DFT results

With MACE-MPA-0 (machine-learned potential), we obtain for HfNb3O8 (Immm) a shear modulus (Hill average) of 75.32 GPa, a Young's modulus (Hill average) of 203.2 GPa, a Poisson's ratio (Hill average) of 0.349, a longitudinal speed of sound in a polycrystal of 7.054 km/s, a transverse speed of sound in a polycrystal of 3.397 km/s and an elastic Debye temperature of 491.1 K. Calculations on Ru2Ti4CN (No. 164) with SevenNet-0 (machine-learned potential) yield a shear modulus (Hill average) of 61.32 GPa, a Young's modulus (Hill average) of 170.2 GPa, an elastic constant C11 of 329.3 GPa, an elastic constant C12 of 204.1 GPa, an elastic constant C13 of 211.4 GPa and an elastic constant C33 of 368.1 GPa.